Formula & Space group & Case & Method & Remark & Result \\
\hline
CuZn₂AlSe₄ & I-42m & hydrogen at an interstitial site & DFT-HSE06 & - & trap level E_t − E_v (−1/+1) 1.30 eV; trap depth E_c − E_t (−1/+1) 0.94 eV \\
RbCdCl₃ & Pnma & thulium on the cadmium site, Δμ at the growth limit of lowest defect ΔH_f & r2SCAN+rVV10 with HSE06 band edges & further charges may be stable & defect formation energy at the valence band maximum (q = +1) -3.04 eV; defect formation energy at the valence band maximum (q = 0) 0.95 eV; defect formation energy at the valence band maximum (q = -1) 6.32 eV \\
La₂Cu₂O₅ & Pbam & (010) surface plane, terminated by O over La & DFT-r2SCAN & - & half the trace of the surface stress tensor (tensile positive) 0.4 N/m \\
RbBS3 & P21/c & interstitial H & r2SCAN with HSE06 band edges & - & FWHM at 300 K of the luminescence from electron capture by a centre of charge 0 0.52 eV \\
Tb₃Cu₃Sb₄ & I-43d & magnesium on the copper site, Δμ at the growth limit of lowest defect ΔH_f & r2SCAN with HSE06 band edges & further charges may be stable & formation energy for E_F in the middle of the band gap 2.01 eV \\
α-Ba₂ZrF₈ & - & (011) surface plane, terminated by F over Ba, F, F and 2 F, from the bulk band edges & DFT-HSE06 & - & CBM depth below vacuum 0.25 eV \\
CsOH·3H2O & P21/c & Ba on Cs's site, in the growth that favours it most & r2SCAN+rVV10 with HSE06 band edges & - & formation energy for E_F in the middle of the band gap 0.86 eV \\
GeSiO₄ & P3₁21 & aluminum on the silicon site & r2SCAN with HSE06 band edges & further charges may be stable & no-phonon line energy for electron trapping by the defect in charge state 0 4.12 eV; lattice relaxation energy for electron capture by the 0 charge state 1.28 eV; avg. phonon energy (e⁻ capture at q = 0) 73 meV; lower bound on the HR factor for electron capture at charge 0 17.7; classical CC-diagram barrier to nonradiative electron trapping by a defect of charge 0 1.57 eV; emission peak energy for radiative electron capture in charge state 0 2.84 eV \\
HgZnS2 & P-4m2 & S on Zn's site & DD-RSH-CAM & further charges may be stable & trap level E_t − E_v (+1/+2) 0.26 eV; trap depth E_c − E_t (+1/+2) 1.66 eV; trap level E_t − E_v (0/+1) 0.88 eV; trap depth E_c − E_t (0/+1) 1.03 eV; trap level E_t − E_v (−2/0) 1.80 eV; trap depth E_c − E_t (−2/0) 0.12 eV \\
Ag₂Zn₃F₈ & C2/m & excess electron self-trapped as a small polaron & DFT-r2SCAN & no self-trapped carrier was found & energy gain of the trapped state over the delocalized state 0.00 eV \\
CaLaBi₆ & P4/mmm & (001) surface plane, terminated by a half layer of Bi over LaBi & r2SCAN+rVV10 & - & work function Φ 4.21 eV \\
Ba7Al10 & R-3m & (10-11) surface, ending in Ba over Al & DFT-r2SCAN & - & work function Φ 2.34 eV \\
PbGaO(BO₃) & Pnma & (101) surface plane, terminated by O over B, Pb, 2 O, Pb and O & DFT-r2SCAN & - & displacement of surface oxygen atoms away from the middle of the slab -0.99 Å \\
AgAl₃As₂Se₂ & P-4m2 & magnesium on the aluminum site, 2f position, fractional coordinates 0.5, 0.5, 0.26 & DFT-HSE06 & - & trap level E_t − E_v (−1/0) 0.14 eV; trap depth E_c − E_t (−1/0) 1.92 eV \\
Heusler Fe₂TiSn & - & neutral iron vacancy, Fe-rich & DFT-r2SCAN & - & formation energy without structural relaxation 0.30 eV; change in total magnetic moment 2.3 μ_B \\
Pr₃RuI₃ & P2₁/m & (001) surface plane, terminated by 2 I over Pr & r2SCAN+rVV10 & - & surface formation energy 0.19 J/m^2 \\